{"formula": "hexagonal YScAu", "sg": "P6̄2m, hexagonal", "xc": "r2SCAN", "mean net atomic charge of Y from Bader analysis [e]": 1.59, "mean net atomic charge of Sc from Bader analysis [e]": 1.38, "mean net atomic charge of Au from Bader analysis [e]": -2.97}